[HSE06 on r2SCAN geometries] amorphous InGaZnO4 of low density (4.75 g/cm³), O atom (bonded to 1 In and 2 Zn; 2.23 Å from the defect) at an O vacancy holding one H (charge -1; as H on metal; the missing O was bonded to 1 Ga and 3 Zn; nearest metals Ga at 1.7 Å, Zn at 1.8 Å, Zn at 2.1 Å, Ga at 3.7 Å and In at 3.7 Å) (remark: such values missed their lab check; a learned potential made the glass; it may ionize in a larger cell; metals trap two of the electrons, and in HSE06 such forms are almost never as stable as charge +1): electric quadrupole coupling constant C_Q of the O-17 nucleus = -3.12 MHz